r²SCAN run on Mg4In2Bi (Cmcm) finished: imaginary part of the interband dielectric function at 3 eV = 13, imaginary part of the interband dielectric function at 5 eV = 2.3